Simulation summary

Calculations on Lu₃O₄ in C2/c with r2SCAN meta-GGA yield a magnetization M of 0.00 μ_B/atom. Calculations on GaCuGeP₃ in P2₁/c with r2SCAN+rVV10 yield a magnetization M of 0.00 μ_B/atom.